Simulation summary

We ran r2SCAN on ScCuAuIn [F4̄3m, #216] and found that its Sc 3d PDOS at E_F (states/eV/Sc atom) is 0.77, its Cu 3d PDOS at E_F (states/eV/Cu atom) is 0.092, its Au 5d PDOS at E_F (states/eV/Au atom) is 0.072, its In 5s PDOS at E_F (states/eV/In atom) is 0.024 and its In 5p PDOS at E_F (states/eV/In atom) is 0.31.